DFT results

Formula  Method  Remark  Step-edge exchange barrier for downward transport, referenced to the adatom at the upper edge [eV]
lone Ru adatom at an A step (square microfacet) of Ru(0001), with Ge at every third step-edge site  r2SCAN+rVV10  this method missed its lab check on barriers; the program warned about an electronic state; functionals disagree on its spin; the slab's magnetism may be an artefact; the added element's arrangement is assumed  0.495